compound, symmetry, method, EFG tensor eigenvalue Vzz for Tl [×10²¹ V/m²], EFG asymmetry (Tl), EFG tensor eigenvalue Vzz for Pb [×10²¹ V/m²], EFG asymmetry (Pb)
Tl₂Pb₂Se₃, "C2/m, #12", r2SCAN+rVV10, -8.25, 0.16, -22.4, 0.01